I/W(110) with 1.2 I atoms nm⁻² adsorbed on the originally clean surface, lateral cell area of 0.85 nm²; r2SCAN+rVV10 (remark: from a provisional projection); average back-bond ICOHP to W before surface modification (bonds that stay intact, surface W that receives 1 added I) -2.60 eV; post-modification mean ICOHP of surviving W-W back bonds at surface W bonded to 1 added I -2.46 eV